At the r2SCAN level, a neutral Rh vacancy in Rh2AuIn (P4/mmm) (32-atom cell) shows an average nearest-neighbor outward relaxation at the defect site of -0.088 Å and a greatest distance moved by any host atom of 0.097 Å. At the B3PW91 level, the neutral S vacancy in Se₂S (P2₁) (48-atom supercell) shows a computed widest gap in the density of states around EF of 1.910 eV and a computed occupied-unoccupied gap of 1.910 eV. At the PBEsol level, the PtCuSb (110) surface (Cmce) (9.8 Å thick layer) shows a work function Φ of 4.6 eV. At the PBEsol level, the Sn₄CuAuPd₂ (112̄0) surface (P3̄m1) (10.3 Å thick layer) shows a work function Φ of 4.6 eV. According to PBEsol, AlZnAuSc (F4̄3m) has an E_f of -0.6 eV atom⁻¹. According to r2SCAN, ordered Zn₀.₇₅Hg₀.₂₅S₀.₂₅Se₀.₂₅Te₀.₅ (Fmm2) has an E_f of -0.6 eV atom⁻¹. At the rVV10 level, a sheet of InPbClI2 (Cmcm) (1 layer) shows an E_f of -0.9 eV atom⁻¹. At the LDA level, the ordered InP₀.₄As₀.₂Sb₀.₄ (100) surface (Imm2) (8.7 Å thick layer) shows an ionisation energy of 5.0 eV. According to HSE06, the (100) surface of LaCoBN (P4/nmm) (9.2 Å film) has a density of states N(E) averaged over approximately EF ± 0.2 eV of 0.217 states/eV per atom. At the SOGGA level, A15 NiV₃ shows an average volume per atom of 12 Å³/atom. According to r2SCAN, NiRb₂H₄ (I4/mmm) has an electron band mass of 0.68 m0. At the r²SCAN+D3(BJ) level, an atomically thin sheet of NbAuS₃ (P2₁/m) (1-layer slab) shows an electron affinity (EA) of 5.4 eV. At the HSE06+D3(BJ) level, Sb substituting for S (site 1 of 3) in Ta4MoS3Se7 (Cm) (1 in 9) (remark: doubtful: this method may have relaxed the cell to another structure than the given one) shows a density of states N(E) averaged over approximately EF ± 0.4 eV of 0.362 states/eV per atom. At the HSE06 level, Hf6VAs2 (P-62m) shows a computed VBM–CBM gap of 0.0 eV. According to r2SCAN, Zn substituting for Ga in PuGa3 (P63/mmc) (1 in 18) (remark: not the ground state; doubtful: it includes the strain energy of another functional's geometry) has a ΔE_sub of 0.1 eV. At the PBEsol level, PtCoW (Imm2) shows a K0 of 309 GPa. According to r2SCAN, a neutral H interstitial in Tl2PbZrS4 (C2/c) (32-atom cell, from the pure elements) has a formation enthalpy of 1.7 eV. At the r2SCAN level, vanadium at the Ti position in TiZr₂C₃ (I4/mmm) (1 of 5 replaced) shows a lattice constant a of 3.256 Å, a c-axis length of 13.70 Å, an avg. dopant–NN distance (6 neighbors) of 2.231 Å and a per-atom volume change ΔV/V0 of -0.699 %. According to HSE03, a neutral Zr antisite on the Hf site (site 2 of 6) in NbZrHf₆N₈ (Cm) (48-atom supercell) has a density of states N(E) averaged over approximately EF ± 0.4 eV of 0.285 states/eV per atom. According to LAK, Pd substituting for Ag (site 2 of 4) in Ag9Ga2Sn (P4/mmm) (1 in 18) (remark: doubtful: it includes the strain energy of another functional's geometry) has a ΔE_sub of -0.8 eV. According to PBEsol, the (100) surface of CoCrAs2 (Pmn21) (10.4 Å film) has a magnetization M of 0.6 μB/atom. At the r2SCAN level, Al₂NbSr₃O₉ (P3̄m1) shows a lattice constant a of 5.456 Å and a c-axis length of 6.716 Å. According to PET-MAD-S 1.6 (machine-learned potential), the ordered Mg₀.₄Cd₀.₆Se₀.₄Te₀.₆ (010) surface (Cm) (4.5 Å thick layer) has an E_surf of 0.3 J m⁻². According to HSEsol, the (001) surface of SrCuSn2 (Cmcm) (4.5 Å film) (remark: doubtful: it includes the strain energy of another functional's geometry) has an E_surf of 0.8 J m⁻².